DFT results

HSE06 run on ordered GeSe0.25S0.75 (P-1, no. 2), gold in an interstitial position, ordered phase of the alloy finished: distance from the Au atom to its nearest neighbour, S (charge +1) = 2.33 Å, distance from the Au atom to its nearest neighbour, Ge (charge -1) = 2.40 Å